Computed values

r2SCAN+rVV10 predicts that the reaction C4H9S* → C4H9* + S* at a full inhibitor layer of butanethiol (bound by BuSH → C4H9S* + ½ H2; 5.9 per nm²) on pristine Mo(110) (cell footprint 1.54 nm²) (remark: a structure isn't fully relaxed) has a S–C separation at the saddle point for the bond that breaks of 2.45 Å, a lower limit of the transition-state imaginary frequency of 277 1/cm and a ZPE correction to the barrier of -0.07 eV. r2SCAN+rVV10 predicts that the reaction C6H13S* → C6H13* + S* at a full inhibitor layer of hexanethiol (bound by HexSH → C6H13S* + ½ H2; 6.1 per nm²) on pristine W(110) (cell footprint 1.48 nm²) (remark: the reference surface relaxed to a lower form) has a S–C separation at the saddle point for the bond that breaks of 2.49 Å, a lower limit of the transition-state imaginary frequency of 133 1/cm and a ZPE correction to the barrier of -0.06 eV. r2SCAN+rVV10 predicts that the reaction 2 CH3SO3* → C2H6SO3* + SO3* at a full inhibitor layer of methanesulfonic acid (bound by MeSO3H → CH3SO3* + ½ H2; 5.4 per nm²) on pristine Cu(111) (cell footprint 1.48 nm²) has a S–C separation at the saddle point for the bond that breaks of 2.46 Å and a lower limit of the transition-state imaginary frequency of 530 1/cm.